First-principles data

DD-PBE0 on HSE06 geometries run on monoclinic HfO2, W_Hf–V_Hf complex, charge -3, spin 1/2, about C1 symmetry, nucleus: Hf with 7 O at 2.06 to 2.25 Å, 3.48 Å from the atom with the most spin finished: net spin on the atom (in its Voronoi cell) = 0.002 electrons
PBEsol on HSE06 geometries run on 4H-SiC, As_Si–Mg_Si complex, 4H polytype, charge +1, spin 1, on the hexagonal site of Si and the quasi-cubic site of Si, about Cs symmetry, nucleus: Si with 4 C at 1.85 to 1.89 Å, 3.77 Å from the atom with the most spin, mean of 2 alike finished: net spin on the atom (in its Voronoi cell) = 0.011 electrons
HSE run on A-La2O3, Sr_La–Y_La complex, charge 0, spin 1/2, about C1 symmetry, nucleus: La with 7 O at 2.32 to 2.79 Å, 4.77 Å from the atom with the most spin (remark: a lower, rearranged state exists) finished: net spin on the atom (in its Voronoi cell) = 0.002 electrons, net p spin on the atom (in its PAW sphere) = 0.002 electrons